Calculated properties

formula; space group; method; result; observed
Y2BiO2; I4/mmm; HISS; calculated band gap 0.00 eV; band gap 0 eV (a metal, no gap)
Sc-Ti compound ScTi₃; Cmcm, no. 63; PBEsol; atomic volume 18.1 Å^3/atom; -